| formula | space group | case | functional | remark | O 1s BE shift vs. defect-free bulk in the initial-state approximation (single atom 2.8 Å from the defect centre, higher-valued of 2 environments at this distance) [eV] | O 1s initial-state CLS (binding-energy scale, perfect-crystal reference) of one atom at a distance of 3.0 Å from the defect centre [eV] | O 1s initial-state CLS (binding-energy scale, perfect-crystal reference) of one atom at a distance of 3.2 Å from the defect centre [eV] | O 1s initial-state CLS (binding-energy scale, perfect-crystal reference) of one atom at a distance of 3.6 Å from the defect centre [eV] | O 1s initial-state CLS (binding-energy scale, perfect-crystal reference) of one atom at a distance of 4.0 Å from the defect centre [eV] | O 1s initial-state CLS (binding-energy scale, perfect-crystal reference) of one atom at a distance of 4.5 Å from the defect centre [eV] |
|---|---|---|---|---|---|---|---|---|---|---|
| monoclinic ZrO2 | P21/c | Mg on Zr's site next to Si on Zr's site, charge -2 | r2SCAN | such values missed their lab check | 0.07 | -0.72 | -0.74 | -0.71 | -0.89 | -0.82 |